Calculated properties

Calculations on a loss peak (mostly the O-H stretch of hydrogen-bonded OH bonded to Si) in the infrared difference spectrum (after less before, reacting groups only, field normal to the surface, 20 cm-1 line width) of the step O-H* + Si(nPr)(OMe)3 → O-Si(OMe)3* + C3H8 on amorphous SiO2 with 4.1 OH/nm² (cell area 1.5 nm²) with r2SCAN+rVV10 (remark: such values missed their lab check in r2SCAN+rVV10; one small patch, and a learned potential made the glass; the product may have lower forms) yield a harmonic frequency of 3604 cm⁻¹. Calculations on a Ga atom (bonded to 4 O at 1.81 to 1.87 Å) in amorphous indium-gallium oxide (1:2 In:Ga) (quenched, defect-free, sample ID 4) with r2SCAN with semicore states (remark: such values missed their lab check; a learned potential made the glass) yield a ⁷¹Ga quadrupole coupling constant (C_Q) of 20.2 MHz. With r2SCAN+rVV10, we obtain for F-covered GaAs(110) at a coverage of 5.9 F atoms/nm², starting from the clean surface (1.35 nm² surface cell) (remark: a rebuilt layer, which a real surface needn't reach) a ⟨q_Bader⟩ before modification, surface Ga sites taking up 1 added F of 0.70 e, a mean Bader charge of surface Ga bonded to 1 added F, after modification of 1.01 e, an average initial length of the Ga–As back bonds left unbroken by the modification, for surface Ga atoms that bond to 1 added F of 2.438 angstrom and a mean interatomic distance along intact Ga–As back bonds in the modified surface, for surface Ga binding 1 added F of 2.454 angstrom. Calculations on the reaction RhCl(CO)2* → RhCl(CO)* + CO* on Rh(211) precovered with 7.5 CH3 per nm² (1.07 nm² cell) with harmonic transition-state theory on RPBE//rev-vdW-DF2 (remark: the layer rearranges into a higher form than its reference, and a lower one may exist; may be too fast, as any rise to the separated fragments isn't counted; the reactant is unbound in this method, so this means little) yield a log10 of the rate constant of the forward reaction in s⁻¹ at 200 °C of 7.9, a log10 of the rate constant of the forward reaction in s⁻¹ at 300 °C of 8.8 and a log10 of the rate constant of the forward reaction in s⁻¹ at 400 °C of 9.4.